Compound	Space group	Theory	Remark	Debye temperature derived from elastic moduli [K]
VFe2S4	Pm, #6	PET-OMat-S (machine-learned potential)	-	338.2
Hf3NiGe2	Pnma, #62	DFT (PBEsol)	-	327.5
LaAuIn	Pnma, #62	DFT (PBEsol)	-	178.7
LaIrAl	Pnma, #62	DFT (PBEsol)	-	218.6
MnFeTi3O8	Cm	MACE-MPA-0 (machine-learned potential)	not the ground state	463.7
BaAu2SiS2Se2	P21212, #18	MACE-MPA-0 (machine-learned potential)	-	106.4
K2Au2ZrTe4	C222, #21	DFT (r2SCAN)	-	133.2
ZrIrCu	Cmcm	DFT (PBEsol)	-	316.6
C2Sn5Pb	Pmm2	PET-OMat-S (machine-learned potential)	-	165.6
LaZnSi	Cmcm	DFT (r2SCAN)	-	384.1
Cu3AgBi2O6	P21/c, #14	SevenNet-0 (machine-learned potential)	-	221.0
Ti6CN2O3	C2/m, #12	DFT (PBEsol)	-	800.3